clean Si$_{0.5}$Ge$_{0.5}$(100)-p(2×2) with buckled dimers, Si atom (in Cl3Si; bonded to 3 Cl, and to Ge of the surface) of reacted SiCl4 (split into Cl3Si (on Ge) and Cl (on Si)), at a coverage of 0.82/nm² / r2SCAN ΔSCF on r2SCAN+rVV10 geometries (remark: not checked against measurements; one random arrangement of the alloy; other products may be lower) / Si 2p3/2 chemical shift referenced to the silicon atom bonded to 4 Cl in the free SiCl$_{4}$ molecule: -2.91 eV / initial-state contribution to the silicon 2p3/2 chemical shift from silicon with 4 bonded chlorine neighbours in SiCl$_{4}$ vapour: -0.77 eV / final-state relaxation contribution to the Si 2p3/2 chemical shift from silicon bonded to 4 chlorine atoms in the free SiCl$_{4}$ molecule: -2.14 eV
zinc blende ZnS with Mg on 4.17% of the cation sites, stress-free, one quasi-random Zn46Mg2S48 cell / r2SCAN (remark: not checked against measurements) / lattice constant a: 5.401 angstrom
a-In–Ga–Zn–O with cation ratio In:Ga:Zn = 5:1:6, Zn atom (bonded to 3 O; 3.15 Å from the defect) at an O vacancy with one H 2.7 Å away (charge -1; as H on metal; the missing O was bonded to 1 In, 1 Ga and 1 Zn; the metals nearest to the vacant site are Ga at 1.6 Å, Zn at 1.7 Å, In at 2.3 Å, Zn at 3.2 Å and Zn at 3.7 Å) / HSE06 on r2SCAN geometries (remark: such values missed their lab check; a learned potential made the glass; it may ionize in a larger cell; metals trap two of the electrons, and in HSE06 such forms are almost never as stable as charge +1) / ⁶⁷Zn quadrupole coupling C_Q (eQV_zz/h): 52.1 MHz
c-Si, (Bi$_{Si}$–Te$_{Si}$) defect complex, N↑ − N↓ equivalent to 1 μB at q = +2 and 0 μB at q = +1 / HSE06 (remark: one charge is never the lowest (negative U); it has rearranged away from the named sites; the pair isn't bound at some charges; such values missed their lab check) / reorganization energy in charge state +2, from the optimized geometry of charge state +1: 0.39 eV / reorganization energy in charge state +1, from the optimized geometry of charge state +2: 0.49 eV
gaseous AsH2(hmds), name: (bis(trimethylsilyl)amino)arsine / G0W0@ωB97X-D3(BJ)//ωB97X-D3(BJ) / E$_{B}$ of occupied level 1 (numbered from the HOMO, degenerate levels grouped): 9.0 eV / E$_{B}$ of occupied level 2 (numbered from the HOMO, degenerate levels grouped): 9.5 eV / E$_{B}$ of occupied level 3 (numbered from the HOMO, degenerate levels grouped): 10.7 eV / E$_{B}$ of occupied level 4 (numbered from the HOMO, degenerate levels grouped): 11.4 eV / E$_{B}$ of occupied level 5 (numbered from the HOMO, degenerate levels grouped): 12.0 eV / E$_{B}$ of occupied level 6 (numbered from the HOMO, degenerate levels grouped): 12.7 eV
SiHCl$_{3}$ adsorbed on the Ni/Si-terminated (111) surface of NiSi precovered with 1.3 iPr-amd per nm², 1.54 nm² cell, iPr-amd: N,N'-diisopropylacetamidinate / optB88-vdW//rev-vdW-DF2 (remark: the same calculation in rev-vdW-DF2 missed its lab check on clean surfaces) / adsorption energy E$_{ads}$ (negative = bound): -0.65 eV
a-In–Ga–Zn–O with cation ratio In:Ga:Zn = 1:3:6, In atom (bonded to 5 O; to 6 O without the defect; 2.43 Å from the defect) at an O vacancy (charge +2; the missing O was bonded to 3 In and 1 Zn; nearest metals Zn at 2.4 Å, In at 2.4 Å, In at 2.5 Å, In at 2.7 Å and In at 2.9 Å) / HSE06 on r2SCAN geometries (remark: such values missed their lab check, which had only other elements; a learned potential made the glass; includes a lasting rearrangement of the glass) / ¹¹⁵In quadrupole coupling C_Q (eQV_zz/h): 249 MHz
near-interface interstitial H atom in the Al$_{2}$O$_{3}$-on-Al$_{0.25}$Ga$_{0.75}$N(0001) stack, interface 1: amorphous Al$_{2}$O$_{3}$ on the (0001) Ga-terminated face of Al$_{0.25}$Ga$_{0.75}$N, site 5.1 Å into the Al$_{2}$O$_{3}$, bonded to 1 O at q = +1, to 2 Al at q = -1 / r2SCAN (remark: one site in one model; one charge is only metastable; the H stays a proton, with its electrons on the stack's own atoms; the same calculation in HSE06 missed its lab check) / (+1/0) charge transition level above the VBM of Al$_{0.25}$Ga$_{0.75}$N: 4.23 eV
iodine loss from adsorbed SiBr$_{2}$I (SiBr$_{2}$I* → SiBr$_{2}$* + I*) on the Mo/Si-terminated (110) slab of tetragonal MoSi$_{2}$ / harmonic transition-state theory on RPBE//rev-vdW-DF2 (remark: further bonds break past the saddle) / log10 of the rate constant of the forward reaction in s⁻¹ at 200 °C: 10.8 / log10 of the rate constant of the forward reaction in s⁻¹ at 300 °C: 11.1 / log10 of the rate constant of the forward reaction in s⁻¹ at 400 °C: 11.3 / log10 of the reverse rate coefficient in s⁻¹ per surface site at 300 °C, for unit coverages of the reacting species: 9.2
vacant As site near the interface of Al$_{2}$O$_{3}$ with As-terminated In$_{0.5}$Ga$_{0.5}$As(001), 3.8 Å deep in In$_{0.5}$Ga$_{0.5}$As, measured from interface 1 (upper As-terminated (001) face of In$_{0.5}$Ga$_{0.5}$As against Al$_{2}$O$_{3}$), 2 Ga + 2 In neighbours / TASK (remark: one site in one model; a metastable level in HSE06; includes a wider rearrangement of the stack; the same calculation in HSE06 missed its lab check) / (+1/0) charge transition level above the VBM of In$_{0.5}$Ga$_{0.5}$As: 0.41 eV
ordered AlSb$_{0.125}$As$_{0.875}$ [F$\bar{4}$3m], Pb$_{Al}$, ordered alloy, 16e Wyckoff site, 4-fold As coordination, average bond length 2.48 Å / r2SCAN / number of unpaired electrons (q = +1): 0.0 / number of unpaired electrons (q = 0): 1 / number of unpaired electrons (q = -1): 0.0 / Pb local moment for q = 0 (PAW sphere): 0.10 μ_B
gas-phase reaction HfCp2Cl2 + Si(OSiH3)3 → HfCp2Cl + SiCl(OSiH3)3, second reactant: a molecular model of an E′ centre, which is a threefold Si with an unpaired electron; surface modeled: silica / ωB97X-D3(BJ) / entropy change from separated reactants to the transition state on the doublet potential energy surface at 298 K and 1 bar: -215.9 J/(mol K) / zero-point energy correction to the activation enthalpy from separated reactants (doublet pathway): 2.8 kJ/mol